DFT results

Compound & Theory & net atomic charge of Ta in the first product by Hirshfeld partitioning [e] & r(H-H) for the newly formed bond in product 2 [Å] & Order of the new H–H bond in the second reaction product from Mayer analysis \\
\hline
vapor-phase abstraction reaction of Ta(CH$_{3}$)$_{3}$Cl$_{2}$ with hydrogen atoms producing Ta(CH$_{2}$)(CH$_{3}$)$_{2}$Cl$_{2}$ and H$_{2}$ & ωB97X-D3(BJ) & 0.65 & 0.76 & 1.00 \\